Formula & Case & Functional & Remark & Result \\
\hline
gaseous niobium pentafluoride (NbF5) & Nb atom (bonded to 5 F), isolated molecule & HSE06 ΔSCF on r²SCAN+rVV10 geometries & its lab check passed, but lacked some of these elements; its calibration, in a metal, may not carry over; less sure for a transition metal in a compound & Nb 3d5/2 BE (vs. E$_{vac}$, one-point calibration to experiment) 217.36 eV \\
Si(100)-(2×1), with one H on each dimer atom & Nb atom (bonded to H and 5 Cl) of intact adsorbed NbCl5, coverage 0.85 per nm² & PBEsol ΔSCF on r²SCAN+rVV10 geometries & its lab check passed, but had no case like this; its calibration, in a metal, may not carry over; less sure, as electrons probably drifted into a level that the hole pulls down; less sure for a transition metal in a compound & Nb 3d5/2 core ionization energy (relative to the vacuum level of the surface with no adsorbate, calibrated using one experimental peak) 211.69 eV \\
bare RuAl(110) surface & Nb atom (bonded to 5 Cl, and to Al of the surface) of intact adsorbed NbCl5, coverage 1.00 per nm² & RPBE ΔSCF on r²SCAN+rVV10 geometries & its lab check passed, but had no case like this; its calibration, in a metal, may not carry over; at best metastable, as a reacted form is lower; less sure for a transition metal in a compound & Nb 3d5/2 binding energy (referenced to the Fermi level, calibrated to one measured line) 204.51 eV \\
bare Nb(110) surface & surface Nb atom (bonded to 10 Nb; level with the surface's top heavy atom; one of 16 alike) & PBEsol ΔSCF on r²SCAN+rVV10 geometries & its lab check passed, but had no case like this & Nb 3d5/2 binding energy (referenced to the Fermi level, calibrated to one measured line) 202.57 eV; Nb 3d5/2 chemical shift referenced to the substrate's own Nb 3d5/2 line 0.30 eV \\
gaseous pentaethoxoniobium (Nb(OEt)5) & Nb atom (bonded to 5 O), isolated molecule & RPBE ΔSCF on r²SCAN+rVV10 geometries & its lab check passed, but lacked some of these elements; its calibration, in a metal, may not carry over; less sure for a transition metal in a compound & Nb 3d5/2 BE (vs. E$_{vac}$, one-point calibration to experiment) 211.63 eV \\
bare Rh(111) surface & Nb atom (bonded to 5 Cl, and to 3 Rh of the surface) of intact adsorbed NbCl5, coverage 1.01 per nm² & PBEsol ΔSCF on r²SCAN+rVV10 geometries & its lab check passed, but had no case like this; its calibration, in a metal, may not carry over; at best metastable, as a reacted form is lower; less sure for a transition metal in a compound & Nb 3d5/2 binding energy (referenced to the Fermi level, calibrated to one measured line) 204.40 eV \\
hydroxylated α-cristobalite SiO$_2$(101) (single silanols, 4.9 OH/nm²) & Nb atom (bonded to 5 Cl, and to O of the surface) of intact adsorbed NbCl5, coverage 0.61 per nm² & HSE06 ΔSCF on r²SCAN+rVV10 geometries & its lab check passed, but had no case like this; its calibration, in a metal, may not carry over; less sure for a transition metal in a compound & Nb 3d5/2 core ionization energy (relative to the vacuum level of the surface with no adsorbate, calibrated using one experimental peak) 213.99 eV \\